DFT results

crystal & symmetry & method & result \\
\hline
Hf1 Nb4 Ta5 & P4/mmm, no. 123 & r2SCAN meta-GGA & number of electrons in occupied 5d states per Hf atom 3.0; mean energy of the filled hafnium 5d states measured from the Fermi level -1.56 eV; number of electrons in occupied 5d states per Ta atom 4.0; mean energy of the filled tantalum 5d states measured from the Fermi level -1.63 eV; number of electrons in occupied 4d states per Nb atom 4.3; mean energy of the filled niobium 4d states measured from the Fermi level -1.72 eV \\
Mg6Ag5 & Immm & r2SCAN meta-GGA & silver 4d density of states at the Fermi energy per eV per silver atom 0.026 \\